Simulation summary

ScGa₃C₃ (P-6m2) / DFT-LDA / average DOS within approximately ±0.2 eV of the Fermi level: 0.572 states/eV per atom
TaMoS4 (C2/m), sheet, 2 layers / rev-vdW-DF2 / average DOS within approximately ±0.2 eV of the Fermi level: 0.451 states/eV per atom
ZrTa₂ (I4/mmm), (100) surface, 8.4 Å film / WC / average DOS within approximately ±0.2 eV of the Fermi level: 1.290 states/eV per atom
CrB-type CaSi, (001) surface, 3.9 Å film / DFT (PBEsol) / average DOS within approximately ±0.2 eV of the Fermi level: 1.222 states/eV per atom
alpha-NaHg / DFT-LDA / average DOS within approximately ±0.2 eV of the Fermi level: 0.392 states/eV per atom
Ta₂BP, (11-20) thin film, about 8 Å thick (on the ordered crystal's own axes), with Al for the outermost B / WC / average DOS within approximately ±0.2 eV of the Fermi level: 0.621 states/eV per atom
CsCl-type NiAl, (110) surface, 8.1 Å film / DFT (PBE) / average DOS within approximately ±0.2 eV of the Fermi level: 0.492 states/eV per atom
ordered W₀.₅Mo₀.₅B (I-4m2), (100) surface, 6.2 Å film / DFT (PBEsol) / average DOS within approximately ±0.2 eV of the Fermi level: 0.606 states/eV per atom
WSiC₂ (P6₃mc), (11-20) surface, 7.7 Å film / DFT (PBEsol) / average DOS within approximately ±0.2 eV of the Fermi level: 0.301 states/eV per atom
orthorhombic NiGe (Pnma), (110) surface, 8.7 Å film / DFT (PBEsol) / average DOS within approximately ±0.2 eV of the Fermi level: 0.419 states/eV per atom
Au₂Cu (P-3m1) / DFT (PBE) / average DOS within approximately ±0.2 eV of the Fermi level: 0.292 states/eV per atom / average Fermi velocity: 11.31 10⁵ m/s
TiSi2, (001) film, about 8 Å thick, with Zr for the outermost Ti / DFT (PBEsol) / average DOS within approximately ±0.2 eV of the Fermi level: 0.563 states/eV per atom
Nb₂W₃Mo₂ (C2/m), (100) surface, 9.9 Å film / DFT-LDA / average DOS within approximately ±0.2 eV of the Fermi level: 0.766 states/eV per atom
FePdNi (Imm2), (010) surface, 3.5 Å film / DFT (PBEsol) / average DOS within approximately ±0.2 eV of the Fermi level: 1.321 states/eV per atom / spin polarization near the Fermi level: -76.25 % / largest on-site spin moment: 3.034 μ_B
PtCuAl (Ima2) / DFT (PBE) / average DOS within approximately ±0.2 eV of the Fermi level: 0.235 states/eV per atom
NbWO₄ (Cmmm) / DFT (PBE) / average DOS within approximately ±0.2 eV of the Fermi level: 0.497 states/eV per atom / Voigt–Reuss–Hill shear modulus: 121.5 GPa / Young's modulus (Voigt–Reuss–Hill average): 315.1 GPa
CoCuSn2 (P-3m1), (11-20) surface, 6.0 Å film / DFT-LDA / average DOS within approximately ±0.2 eV of the Fermi level: 0.769 states/eV per atom
MoReS₄ (Cm), ultrathin sheet, 1 layer / rev-vdW-DF2 / average DOS within approximately ±0.2 eV of the Fermi level: 0.506 states/eV per atom
NbMo₂ (Fmmm), (100) surface, 4.8 Å film / DFT (PBEsol) / average DOS within approximately ±0.2 eV of the Fermi level: 1.452 states/eV per atom
Fe₃Ge₂ (P-6m2) / DFT (PBEsol) / average DOS within approximately ±0.2 eV of the Fermi level: 0.773 states/eV per atom / spin polarization near the Fermi level: -23.99 % / largest on-site spin moment: 2.021 μ_B
alpha-Zr / r2SCAN meta-GGA / average DOS within approximately ±0.2 eV of the Fermi level: 0.850 states/eV per atom / average Fermi velocity: 3.750 10⁵ m/s
Pd₄S (P-42₁c), (001) surface, 8.3 Å film / r2SCAN meta-GGA / average DOS within approximately ±0.2 eV of the Fermi level: 0.610 states/eV per atom
MgAl (R-3m) / DFT (PBE) / average DOS within approximately ±0.2 eV of the Fermi level: 0.416 states/eV per atom / average Fermi velocity: 12.02 10⁵ m/s
CoAuTl₂Al₂ (R-3m), (11-20) surface, 4.2 Å film / DFT (PBEsol) (remark: doubtful) / average DOS within approximately ±0.2 eV of the Fermi level: 0.792 states/eV per atom